DFT (r2SCAN) gives wurtzite-type Al0.75Sc0.25N with yttrium substituted on 16.7% of the cation sites ((0001) film, in-plane biaxial strain +2%, a single quasi-random Al28Sc12Y8N48 configuration, best (lowest) unconstrained path found for reversing P in 48 f.u.) (remark: not checked against measurements) a switching barrier of 36.7 meV per formula unit. hybrid DFT (HSE06) gives H_i near the amorphous SiO2/amorphous InGaZnO4 interface, model 2 (0.4 Å from interface 2 in a-SiO2, bonded to 1 O for q = +1 and to 1 Zn for q = -1) (remark: one site in one model; one charge is only metastable; its depth differs with its charge; this method missed its lab check) a transition level above valence band of amorphous InGaZnO4 (+1/-1) of 3.38 eV, a transition level below conduction band of amorphous InGaZnO4 (+1/-1) of -0.76 eV, a transition level above valence band of amorphous SiO2 (+1/-1) of 4.13 eV and a transition level below conduction band of amorphous SiO2 (+1/-1) of 3.34 eV. DFT (r2SCAN) gives an In atom (neighbours O at 2.03, 2.04 and 2.09 Å; H at 1.75 Å; nearest metal Zn at 3.21 Å; 1.75 Å from the defect) at interstitial H (charge -1; as H on metal; nearest metals In at 1.7 Å, In at 2.1 Å, Zn at 2.5 Å, In at 3.2 Å and In at 3.4 Å) in amorphous In-Ga-Zn-O (In:Ga:Zn = 2:1:1) (remark: such values missed their lab check, which had only other elements; a learned potential made the glass; usually not the lowest form at this charge; includes a lasting rearrangement of the glass) a quadrupole coupling C_Q of ¹¹⁵In of 198 MHz and a field-gradient asymmetry η of 0.49. r2SCAN ΔSCF gives an aluminum–nitrogen divacancy (V_Al–V_N) in aluminum nitride (charge -2, atom: N with 3 Al at 1.78 to 1.80 Å, 2.1 Å from the defect) (remark: such values missed their lab check) a core-level N 1s binding-energy shift (relative to the perfect crystal) of -2.62 eV, an initial-state part of the N 1s shift (relative to the perfect crystal) of -2.49 eV and a final-state (screening) part of the N 1s shift (relative to the perfect crystal) of -0.13 eV. transition-state theory on CCSD(T)//PBE0-D3(BJ) predicts that the gas-phase reaction AsH3 + NH3 → AsH2(NH2) + H2 (remark: not checked against measurements; the barrier from the reactants' complex may be much higher) has a log10 of the rate per molecule in s⁻¹ under 100 Pa of the co-reactant (200 °C) of -25.0, a log10 of the rate per molecule in s⁻¹ under 100 Pa of the co-reactant (300 °C) of -20.0 and a log10 of the rate per molecule in s⁻¹ under 100 Pa of the co-reactant (400 °C) of -16.5. rev-vdW-DF2 predicts that the reaction CH3CH* → CH2CH* + H* on Al-terminated Al3Ta(110) has a C-H distance in the transition state (breaking bond) of 1.64 Å, a magnitude of the transition state's imaginary frequency (rigid slab) of 1050 cm-1, a net Bader charge on the adsorbate in the transition state of -1.61 e and a zero-point correction to the forward barrier of -0.14 eV. ωB97X-D3(BJ) predicts that gaseous AsHI⁻ (singlet, anion of: hydridoiodoarsenic) has a As-H distance of 1.529 Å, a As-I distance of 2.613 Å and a H-As-I angle of 92 degrees. ωB97M-V//ωB97X-D3(BJ) predicts that the gas-phase ion-pair formation e⁻ + MoO2FCl → MoO2F⁺ + Cl⁻ + e⁻ (remark: not checked against measurements) has a thermochemical threshold energy at 0 K of 10.21 eV.